Al4ZrTiO10 in Amm2
functional: r²SCAN
static dielectric constant ε0: 26

BaHfN2 in R3m, (11-20) surface, 7.3 Å film
functional: PBE
electron affinity: 2.4 eV

B2 CuPd
functional: PBE
remark: doubtful
density of electronic states g(E) within roughly 0.4 eV on either side of the Fermi level: 0.645 states/eV per atom

CoCu3Sn4 in P-3m1
functional: PBEsol
lattice parameter a: 4.013 Å
c-axis lattice parameter: 10.17 Å
crystallographic density Dx: 8.484 g/cm³
average nearest-neighbor distance: 2.569 Å
closest atom–atom distance: 2.506 Å